First-principles data

Calculations on trigonal Sn2GeSeTe2 (space group P3m1, no. 156) (+0.5% (0001) biaxial strain) with LDA yield a calculated direct gap Eg,dir of 0.227 eV.
With RPBE, we obtain for a 2D form of VPbPCl (remark: doubtful) a mean density of states in a window of roughly ±0.2 eV centred on EF of 0.342 states/eV per atom.